DFT results

| Crystal | Space group | System | Method | Result |
|---|---|---|---|---|
| Rh2TiSn | I4/mmm | (112) surface | DFT (PBEsol) | electron work function 4.33 eV |
| Ni2ZrSn | P63/mmc | - | DFT (r2SCAN) | net spin moment 0.00 Bohr magnetons per atom |
| K$_{2}$LiVO$_{4}$ | Cmc2$_{1}$, #36 | - | GW (G0W0 from r2SCAN) | calculated E$_{g}$ 6.99 eV |
| Na5WSbSe8 | C2 | - | DFT (r2SCAN) | elastic shear modulus 7 GPa; elastic modulus (E) 17 GPa |
| NaLiBa2B12Se2 | C2/m | - | DFT (r2SCAN) | elastic shear modulus 59 GPa; elastic modulus (E) 142 GPa |
| GdBiV$_{6}$O$_{18}$ | P1, #1 | - | DFT (r2SCAN) | crystal density 4.05 g/cm3; ΔE vs. competing phases 52 meV atom⁻¹; cohesive energy of the solid 5.81 eV/atom |
| A-type Dy$_{2}$O$_{3}$ | - | - | r2SCAN+rVV10 | equilibrium crystal shape (ECS) elongation 1; flatness of the equilibrium crystal shape 1.14; fraction of the Wulff shape covered by the predominant {hkl} family 61 %; average surface energy of the equilibrium crystal shape 1.32 J m-2; 5 nm particle formation energy -3.792 eV/atom; equilibrium morphology sphericity 0.90 |
| K$_{2}$Ni$_{2}$Si$_{2}$O$_{7}$ | P-31m, #162 | (10-11) face | r2SCAN+U | E$_{surf}$ 0.78 J m-2 |